r2SCAN predicts that a phosphorus substitutional on oxygen in Ti6O (C2/m) (1 out of 4) has a substitutional energy of 4.98 eV. PBEsol+D3(BJ) gives a (110)-oriented surface of AuCsSe3 (C2/c) (d_slab = 11.0 Å) a calculated smallest direct gap of 1.451 eV. MACE-MPA-0+D3(BJ) (machine-learned potential) predicts that a beryllium substitutional on zinc in zinc telluride (ZnTe) (F-43m) (1 out of 16) has a substitutional energy of 0.28 eV. vdW-DF-cx gives a (100)-oriented surface of Al5W2 (P4/mbm) (d_slab = 18.2 Å) (remark: doubtful: it includes the strain energy of another functional's geometry) a surface energy per unit area of 2.47 J/m^2. LDA gives a neutral vacancy on the aluminum sublattice in Al3ZnMg3Ge2 (P31m) (pure-element reservoirs, 27-atom supercell) (remark: doubtful: it includes the strain energy of another functional's geometry) a formation energy E_f of 0.53 eV. r2SCAN gives the (11-20) surface of InGa3N2As2 (R3m) (7.2 Å film) (remark: doubtful: the cell isn't fully relaxed) a surface energy per unit area of 0.02 J/m^2. r2SCAN gives Nb3TaS8 (Immm) a calculated band gap of 0.00 eV. BEEF-vdW predicts that a neutral Cd vacancy (site 2 of 3) in MgCd5Te6 (P-4m2) (24-atom cell) (remark: doubtful) has a net spin magnetic moment per cell of 0.295 μ_B and a maximum spin magnetic moment on a single atom of 0.061 μ_B. TASK gives a (11-20)-oriented surface of Cd2KCsSb2 (P-3m1) (d_slab = 7.2 Å) a valence band maximum below the vacuum level of 3.66 eV. HSE06 predicts that the (100) surface of AlBP2 (Pmn21) (15.5 Å film) has an electron affinity of 3.63 eV. LDA predicts that Cd substituting for Ga in Y2GaSnGe (P21/m) (1 in 6) has a DOS within ~0.4 eV of EF of 0.581 states/eV per atom. optB88-vdW predicts that a film with its surfaces parallel to the (100) planes of CuAgCaSi2 (thickness t ≈ 8 Å) has a calculated band gap of 0.00 eV.